Simulation summary

At the WC level, NiRh2Ge3 in P-3m1 shows a DOS near EF (about ±0.2 eV) of 0.530 states/eV per atom.
At the TM level, MoCu5 in P-62m (on the lattice of MoNi5) (remark: doubtful: the cell isn't fully relaxed) shows a DOS near EF (about ±0.2 eV) of 0.431 states/eV per atom.
At the TM level, Mg2BiI in P4/mmm shows a DOS near EF (about ±0.2 eV) of 0.303 states/eV per atom and an average vF of 5.269 10⁵ m/s.
At the DFT-PBEsol level, Ta5AgIn4 in P4/mmm (on the lattice of Hf5AgIn4) shows a DOS near EF (about ±0.2 eV) of 0.609 states/eV per atom.
At the DFT-PBEsol level, La3GeN in Pm-3m shows a DOS near EF (about ±0.2 eV) of 0.620 states/eV per atom.
At the MS-B86bl level, TaRuGe in P-6m2 shows a DOS near EF (about ±0.2 eV) of 0.464 states/eV per atom and an average vF of 6.226 10⁵ m/s.
At the DFT-PBEsol level, La2Pd2Cu in C2/m (on the lattice of La2Au2Cu) shows a DOS near EF (about ±0.2 eV) of 0.705 states/eV per atom.
According to DFT-r2SCAN, HfRh4In2Si in P4/mmm has a DOS near EF (about ±0.2 eV) of 0.451 states/eV per atom.
According to BLYP, B2 MgLa has a DOS near EF (about ±0.2 eV) of 1.046 states/eV per atom, an average vF of 3.495 10⁵ m/s, a modulus of rigidity (Hill average) of 17.97 GPa, a VRH-averaged elastic modulus E of 44.95 GPa, a C12 of 24.16 GPa and a C44 of 28.92 GPa.
According to MS-PBEl, CSi4 in Imm2 (+4.5% biaxial strain in the (001) plane) (remark: doubtful: the k-mesh, or the interpolation on it, may be too coarse) has a DOS near EF (about ±0.2 eV) of 0.034 states/eV per atom.
According to DFT-HSE06, Ni3Cd in Pmm2 has a DOS near EF (about ±0.2 eV) of 0.308 states/eV per atom, a near-EF spin polarization of -17.96 % and a maximum site-projected spin moment of 0.925 μB.
At the DFT-PBEsol level, Fe4IrRhSi2 in P-4m2 shows a DOS near EF (about ±0.2 eV) of 0.478 states/eV per atom, a near-EF spin polarization of -6.78 % and a maximum site-projected spin moment of 2.806 μB.